*MoO(OH) → *MoO2 + *H on Mo3Si(110) (Si-terminated) / optB88-vdW//rev-vdW-DF2 (remark: this method puts whole depositions too far uphill) / reaction energy (each species adsorbed separately): -0.28 eV
dissociation of adsorbed CH2CCHC(CH2)O into adsorbed CH2CCHCCH2 and O on Mo(111) / optB88-vdW//rev-vdW-DF2 (remark: not checked against measurements) / reaction energy (each species adsorbed separately): -0.50 eV
reaction C2H4* → 2 CH2* on Si-terminated MnP-type RhSi(011) (axes b < a < c) / rev-vdW-DF2 (remark: not checked against measurements) / reaction energy (each species adsorbed separately): 0.51 eV
dissociation of adsorbed CH3C(CH3)NC(CH3)NC(CH2)CH2 into adsorbed CH3C(CH2)NC(CH3)NC(CH2)CH2 and H on Cu(111) / rev-vdW-DF2 (remark: not checked against measurements) / reaction energy (each species adsorbed separately): 0.07 eV
dissociation of adsorbed CH3N into adsorbed CH3 and N on Ni(111) / RPBE//rev-vdW-DF2 (remark: not checked against measurements) / reaction energy (each species adsorbed separately): 0.63 eV
reaction Ta((CH3)3CN)(N(CH3)2)2* → Ta((CH3)3CN)(N(CH3)2)* + N(CH3)2* on Si-terminated TaSi2(10-12) / RPBE//rev-vdW-DF2 (remark: this method puts whole depositions too far uphill) / reaction energy (each species adsorbed separately): -0.78 eV
amorphous Si2N2O functionalized with NH2 at 1.7/nm², OH at 3.4/nm² and NH at 3.4/nm², reaction O-H* + SiCl4 → O-SiCl3* + HCl, 1.18 nm² periodic slab model / rev-vdW-DF2//r²SCAN+rVV10 (remark: not checked against measurements; its edge-sharing tetrahedra may be unusually reactive; one patch of a glass that a learned potential made; the slab has a lower form) / reaction energy (from the separated reactants to the adsorbed products): -0.48 eV / reaction energy (from the separated reactants to the separated products): -0.53 eV / desorption energy of the gaseous product: -0.05 eV
amorphous Al2O3 surface with an OH density of 7.2 nm⁻², reaction [C2F3O2]* + Mo(CO)6 → [C2F3O2]Mo(CO)5* + CO at a full inhibitor layer of CF3COOH (bound by CF3COOH + OH* → C2O2F3* + H2O; 3.6 per nm²), 1.11 nm² periodic slab model / rev-vdW-DF2//r²SCAN+rVV10 (remark: not checked against measurements; one patch of a glass that a learned potential made; the slab has a lower form) / reaction energy (from the separated reactants to the adsorbed products): 0.79 eV
SiCl3(a) → SiCl2(a) + Cl(a) step on the C49-TiSi2(021) slab terminated by Si (bulk cell with a < c < b) / rev-vdW-DF2 (remark: not checked against measurements) / reaction energy (each species adsorbed separately): -0.60 eV
cyclo[C(C)CCHCHCHCH]_ad + O_ad → cyclo[C(C)CCCHCHCH]_ad + OH_ad on the (10-15) surface of Ru / rev-vdW-DF2 (remark: not checked against measurements) / reaction energy (each species adsorbed separately): 0.76 eV
the reaction Rh(cyclo[CH2CH2CHCHCH2CHCHCH])* → Rh* + cyclo[CH2CH2CHCHCH2CHCHCH]* on Rh(211) / optB88-vdW//rev-vdW-DF2 (remark: this method puts whole depositions too far uphill) / reaction energy (each species adsorbed separately): -0.06 eV
m-HfO2(001), clean surface, etch step (*F)3(*O)2(*OH)HfF → the surface without it + HfF4(g) (HfF4 leaving; once the site has reacted with 4 HF), in-plane supercell area: 1.06 nm2 / rev-vdW-DF2//r²SCAN+rVV10 (remark: not checked against measurements; it's only for a move to another site; the surface is metastable, as it has a lower form) / reaction energy (to the adsorbed products, before desorption): 0.65 eV
clean Co(0001) surface, reaction [C5H7O2]* + Hf(NMe2)4 → NMe2* + [C5H7O2]Hf(NMe2)3* (Hf(NMe2)4 = tetrakis(dimethylamido)hafnium) at a full inhibitor layer of acetylacetone (enol) (bound by Hacac → C5H7O2* + ½ H2; 2.7 per nm²), less one molecule per cell,, 1.47 nm² periodic slab model / r²SCAN+rVV10 (remark: not checked against measurements) / reaction energy (from the separated reactants to the adsorbed products): -0.80 eV
the reaction cyclo[CH2CH2CH2CH2CH2]* → cyclo[CH2CH2CH2CH2CH]* + H* on Al-terminated RuAl(100) / r²SCAN+rVV10//rev-vdW-DF2 (remark: not checked against measurements) / reaction energy (each species adsorbed separately): 0.25 eV
the reaction CH2CCHCH* + O* → CH2CCHC* + OH* on Ir(111) / optB88-vdW//rev-vdW-DF2 (remark: not checked against measurements) / reaction energy (each species adsorbed separately): 0.29 eV
the reaction SiF2CH3* → CH3* + SiF2* on Si-terminated Mo5Si3(110) / optB88-vdW//rev-vdW-DF2 (remark: not checked against measurements) / reaction energy (each species adsorbed separately): 0.03 eV